crystal  symmetry  theory  result
Y2InGa2P5  I4mm  OFR2  density of states within about 0.2 eV of the Fermi level 0.329 states/eV per atom
tetragonal copper mercury germanide (Cu₉Hg₂Ge)  P4/mmm  MACE-MPA-0 (machine-learned potential)  elastic constant C44 50.59 GPa; Poisson's ratio (Hill average) 0.355; longitudinal speed of sound in a polycrystal 3.947 km/s; transverse speed of sound in a polycrystal 1.871 km/s; elastic Debye temperature 261.1 K
rhombohedral potassium samarium oxide (KSmO₂)  R3̄m  DFT-PBEsol  volume 16.6 Å³ per atom
trigonal Ti₃S₅Te  P31m  r2SCAN+D3(BJ)  elastic constant C33 36.86 GPa; elastic constant C44 12.52 GPa; Poisson's ratio (Hill average) 0.208